| compound | space group | system | theory | result |
|---|---|---|---|---|
| Ga4AlP2As3 | #160 | (0001)-plane biaxial strain: +0.5% | DFT-LDA | volume 21.3 Å³ per atom |
| Pb3F5I | Cmc21 | - | SCAN | calculated band gap 3.41 eV |